First-principles data

* Mg<sub>2</sub>Pt<sub>2</sub>ZnIn in P-4m2: DFT (r2SCAN) bulk modulus 92 GPa
* Ru5Rh2Al7 in P2/m, Ag substituting for Ru (site 2 of 3), 1 in 10: DFT (r2SCAN) substitution energy 0.63 eV
* CdHgZn<sub>4</sub>S<sub>6</sub> in P3m1, neutral hydrogen interstitial, 36-atom supercell, elemental reference states: DFT (PBEsol) defect formation energy 1.98 eV
* Pb<sub>2</sub>CdS<sub>3</sub>(100) surface in Imm2, film thickness 10.6 Å: DFT (r2SCAN) (remark: doubtful) calculated band gap 0.49 eV